DFT results

Crystal; Case; Method; Remark; Result
otherwise hydrogen-covered silicon (110) face; band of the scissor of SiH2 bonded to Cl and Ge (one mode per cell) at the reacting site before the step SiH2Cl* → SiH* + HCl(g) (at two bonded surface atoms (Ge-SiH2Cl and Ge-H)), 1.3 nm² cell; rev-vdW-DF2; -; harmonic vibrational frequency 892 cm⁻¹
low quartz (SiO2); N at the O position neighboring Zr at the Si position, charge +2, C1 symmetry, local vibrational mode: the only one, mainly a stretch of O-N; PBEsol at r2SCAN's lattice; "its lab check passed, but had no case like this; may lie within the host's longitudinal optical band"; harmonic frequency 1296 cm⁻¹